DFT results

formula, case, functional, result
"OH-terminated α-cristobalite SiO2(101), 4.9 single SiOH/nm²", "reaction O-Y(C5H5)2* + O3 → O-Y(C5H5)(C5H5O3)* (oxidant's insertion; following O-H* + YCp3 → O-Y(C5H5)2* + CpH; the grafted Y is bonded to one O and one OH of the surface), lateral cell area of 1.63 nm²", r2SCAN+rVV10, Bader charge on the reacting Y atom in the transition state 2.07 e
clean bixbyite Y2O3(111), "ligand transfer O* + Hacnac → O-H* + acnac* (acnac = 4-iminopent-2-en-2-olate), which hands acnac to a top Y atom (originally bonded to 5 O), A = 1.94 nm² per surface cell", r2SCAN+rVV10, Bader charge on the reacting Y atom in the transition state 2.20 e; Bader charge on the reacting O atom in the transition state -1.43 e; Bader charge on the reacting H atom in the transition state 0.56 e; Bader charge on the reacting N atom in the transition state -1.32 e